We ran ωB97X-D3(BJ) on gaseous SiMe3(NH2)⁺ (doublet, cation of: aminotrimethylsilane) and found that its maximum Hirshfeld spin population on a single CH3 ligand is 0.13 and its amido ligand spin population (Hirshfeld) is 0.80.
We ran B2GP-PLYP-D3(BJ)//ωB97X-D3(BJ) on gaseous ZrF2(OH)2 (name: difluorodihydroxozirconium) (remark: not checked against measurements; the ion is at best metastable) and found that its vertical detachment energy of the anion is 1.16 eV.
When TiBr4 on mono-H-terminated Si(100)-(2×1), both dimer atoms carrying one H each (coverage 0.85 per nm², intact) is calculated with HSE06-D3//r2SCAN+rVV10 (remark: not checked against measurements), the electronic adsorption energy ΔE_ads, exothermic negative is -0.65 eV.
When the surface reaction COOH_ads → CO_ads + OH_ads over Rh(211) is calculated with RPBE//rev-vdW-DF2, the Ea from the adsorbed reactant is 0.47 eV.